[r2SCAN+rVV10] free-standing (111) slab of monoclinic (P21/c) HfO2 with 2 cation layers, without adsorbed species (remark: not checked against measurements): surface stress component parallel to the 7.26 Å lattice vector (positive = tensile) = 4.75 N/m, tension-positive surface stress at right angles to the cell's 7.26 Å side = 2.82 N/m, surface shear stress magnitude along the 7.26 Å cell vector = 1.26 N/m
[HSE06 on r2SCAN geometries] low-density amorphous InGaZnO4 (5.24 g/cm³), O atom (bonded to 1 In and 2 Zn at 1.86 to 2.05 Å), quenched structure 8, no defects (remark: such values missed their lab check; a learned potential made the glass): NQCC C_Q for ¹⁷O = 5.48 MHz
[r2SCAN+rVV10//rev-vdW-DF2] reaction step from MoO2I2* and BH2* to MoO2I* and BH2I* on the Mo(321) facet (remark: this method puts whole depositions too far uphill): reaction energy with each species adsorbed separately = 1.32 eV
[binary-encounter-Bethe (BEB) theory on Hartree-Fock orbitals with an ωB97M-V threshold] gaseous SiH2(nPr), name: dihydrido(propyl)silicon (remark: not checked against measurements): peak total electron-impact ionisation cross-section = 12.3 Å², electron kinetic energy at the ionisation cross-section peak (E_peak) = 68 eV
[PBEsol] α-quartz SiO2(0001) with 9.7 geminal silanols per nm², band of the O-H stretch of hydrogen-bonded OH bonded to Si (the lower in wavenumber of 2 such; 7 modes per cell), 1.4 nm² surface cell (remark: such values missed their lab check in r2SCAN+rVV10): ω_harm (intensity-weighted mean) = 3134 1/cm
[RPBE] asymmetric 72° (13 -9 -4 1)/(-12 5 7 9) grain boundary in hcp Ru (remark: not checked against measurements): γGB = 1.92 J m-2
[PBEsol] β-Si3N4(0001) with 6.0 NH2/nm² and 6.0 NH/nm², band of the umbrella of CH3 bonded to N (6 modes per cell) at the reacting site after the step N-H* + Hf(NMe2)4 → N-Hf(NMe2)3* + HNMe2, 1.5 nm² surface cell (remark: not checked against measurements; the product may have lower forms): absolute IR intensity A per cell (E-field perpendicular to the surface) = 0.8 km/mol